With r2SCAN, we obtain for Ca3AgO4 (space group Cmmm) a mean Bader charge (Ag) of 0.81 e, a mean Bader charge (Ca) of 1.54 e and a mean Bader charge (O) of -1.35 e. Calculations on SrLaZn (space group I4mm) with r2SCAN yield a mean Bader charge (Sr) of 1.07 e, a mean Bader charge (La) of 0.46 e and a mean Bader charge (Zn) of -1.52 e. Calculations on Y7Ag3 (space group P63mc) with r2SCAN yield a mean Bader charge (Y) of 1.04 e and a mean Bader charge (Ag) of -2.42 e. Calculations on ZrCu2Zn10 (space group Fmmm) with r2SCAN yield a mean Bader charge (Zr) of 1.49 e, a mean Bader charge (Cu) of -0.29 e and a mean Bader charge (Zn) of -0.09 e. With r²SCAN+rVV10, we obtain for C2H8B2F6LiNO (space group Cmcm) a mean Bader charge (F) of -0.86 e. Calculations on Y5Zn4In (space group P4/mmm) with r2SCAN yield a mean Bader charge (Y) of 1.47 e, a mean Bader charge (Zn) of -1.48 e and a mean Bader charge (In) of -1.44 e. With r2SCAN, we obtain for La8CoNiRh2 (space group Cmmm) a mean Bader charge (La) of 0.95 e, a mean Bader charge (Co) of -1.82 e, a mean Bader charge (Ni) of -1.77 e and a mean Bader charge (Rh) of -2.02 e. With r2SCAN, we obtain for EuGa2 (space group P6/mmm) a mean Bader charge (Eu) of 1.34 e and a mean Bader charge (Ga) of -0.67 e. Calculations on ErAuIn (space group P-62m) with r2SCAN yield a mean Bader charge (Er) of 1.66 e, a mean Bader charge (Au) of -1.66 e and a mean Bader charge (In) of 0.00 e. With r²SCAN+rVV10, we obtain for SrCoGe (space group P4/nmm) a mean Bader charge (Sr) of 1.16 e, a mean Bader charge (Co) of -0.13 e and a mean Bader charge (Ge) of -1.03 e. Calculations on CsZn3F9 (space group P6/mmm) with r2SCAN yield a mean Bader charge (Cs) of 0.94 e, a mean Bader charge (Zn) of 1.71 e and a mean Bader charge (F) of -0.68 e. Calculations on Ba3Rh4Sn16 (space group I4/mmm) with r2SCAN yield a mean Bader charge (Ba) of 1.31 e, a mean Bader charge (Rh) of -0.99 e and a mean Bader charge (Sn) of 0.00 e. Calculations on YRh2Ga (space group R-3m) with r2SCAN yield a mean Bader charge (Y) of 1.68 e, a mean Bader charge (Rh) of -0.97 e and a mean Bader charge (Ga) of 0.26 e. With r2SCAN, we obtain for TaZn16 (space group Cmcm) a mean Bader charge (Ta) of 0.84 e and a mean Bader charge (Zn) of -0.05 e. With r2SCAN, we obtain for YMoN3 (space group C2/c) a mean Bader charge (Y) of 2.14 e, a mean Bader charge (Mo) of 2.25 e and a mean Bader charge (N) of -1.46 e. With r2SCAN, we obtain for NaLi6TaO6 (space group R-3m) a mean Bader charge (Na) of 0.89 e, a mean Bader charge (Li) of 0.88 e, a mean Bader charge (Ta) of 3.00 e and a mean Bader charge (O) of -1.53 e. Calculations on Co5SiB2 (space group I4/mcm) with r2SCAN yield a mean Bader charge (Co) of 0.09 e, a mean Bader charge (Si) of 0.21 e and a mean Bader charge (B) of -0.32 e. Calculations on VWAs4 (space group Cm) with r2SCAN yield a mean Bader charge (V) of 1.14 e, a mean Bader charge (W) of 0.84 e and a mean Bader charge (As) of -0.50 e. Calculations on LiTlSnS2 (space group C2/m) with r²SCAN+rVV10 yield a mean Bader charge (Li) of 0.87 e, a mean Bader charge (Tl) of 0.59 e, a mean Bader charge (Sn) of 0.90 e and a mean Bader charge (S) of -1.18 e. Calculations on Sr2Mg6Ag3 (space group P-62m) with r2SCAN yield a mean Bader charge (Sr) of 1.36 e, a mean Bader charge (Mg) of 0.79 e and a mean Bader charge (Ag) of -2.49 e. Calculations on Na3PdRh3S8 (space group R-3m) with r2SCAN yield a mean Bader charge (Na) of 0.86 e, a mean Bader charge (Pd) of 0.57 e, a mean Bader charge (Rh) of 0.64 e and a mean Bader charge (S) of -0.63 e. Calculations on Nb2Ni9Ga (space group P4/mmm) with r2SCAN yield a mean Bader charge (Nb) of 1.27 e, a mean Bader charge (Ni) of -0.33 e and a mean Bader charge (Ga) of 0.38 e. With r²SCAN+rVV10, we obtain for Cs6Cl5 (space group C2/m) a mean Bader charge (Cs) of 0.79 e and a mean Bader charge (Cl) of -0.87 e. Calculations on CaYPd2 (space group P4/mmm) with r2SCAN yield a mean Bader charge (Ca) of 1.34 e, a mean Bader charge (Y) of 1.66 e and a mean Bader charge (Pd) of -1.50 e.